B-doped tetragonal (P42/nmc) ZrO2 with B on 6.25% of cation sites and compensating vacancies on 1.56% of O sites, relaxed lattice parameters and positions (zero stress), one Zr30B2O63 SQS, no configurational averaging / r2SCAN+rVV10 (remark: the tetragonal cell is distorted, and is tetragonal only on average) / mean Bader charge of B 2.43 e / mean Bader charge of Zr 2.70 e / mean Bader charge of O -1.36 e
antipolar orthorhombic (Pbca) Hf0.5Zr0.5O2 with B on 6.25% of the cation sites and compensating vacancies on 1.56% of the O sites, stress-free, one quasi-random Hf15Zr15B2O63 cell / r2SCAN+rVV10 / mean Bader charge of B 2.42 e / mean Bader charge of Hf 2.73 e / mean Bader charge of Zr 2.69 e / mean Bader charge of O -1.37 e